First-principles data

r2SCAN meta-GGA run on (110) orthorhombic TiMoSi4 surface (F222, orthorhombic), 6.1 Å film finished: electronic density of states near the Fermi level (within about 0.2 eV) = 0.546 states/eV per atom
PET-OMAD-S (machine-learned potential) run on (100) orthorhombic Cu2GeSe3 surface, 4.0 Å film finished: E_surf = 0.34 J m⁻²
PET-MAD-S 1.6 (machine-learned potential) run on LaWB4 (Cmmm) finished: enthalpy of formation = -0.52 eV atom⁻¹
PBE+D3(BJ) run on TiMo3S4Te4 (P3m1), neutral Te-on-S antisite (site 1 of 4), 36-atom cell finished: mean outward NN displacement Δr around the defect = 0.120 Å, maximum change in position of a host atom = 0.128 Å